DFT results

| Formula | System | Theory | ⟨S²⟩(R = 0.25 Å) | ⟨S²⟩(R = 0.3 Å) | ⟨S²⟩(R = 0.35 Å) | ⟨S²⟩(R = 0.4 Å) | ⟨S²⟩(R = 0.45 Å) | ⟨S²⟩(R = 0.5 Å) |
|---|---|---|---|---|---|---|---|---|
| an isolated pair of neutral H and Cl atoms | lowest electronic state found, spin-unrestricted | scalar-relativistic r2SCAN | 0.00 | 0.00 | 0.00 | 0.00 | 0.00 | 0.00 |